Calculated properties

Q: What does r2SCAN+rVV10 give for the etch step (*CH2)2(*O)SiF + HF(g) + HF(g) → (*CH2)(*O)SiF2 + *CH3 + HF(g) (HF breaking the Si-C back bond, with a second HF as the proton's relay; CH2 in place of two of the site's O neighbours) on hydroxylated α-cristobalite SiO2(101) surface with a single-silanol density of 4.9 OH/nm² (1.63 nm² cell)?
A: The zero-point correction to the activation barrier (from the adsorbed state) is -0.12 eV, the zero-point correction to the transition-state energy (relative to the separated reactants) is 0.04 eV, the zero-point correction to the co-adsorption energy of both molecules before reaction is 0.16 eV and the zero-point correction to the reaction energy (from the separated reactants to the separated products) is 0.12 eV.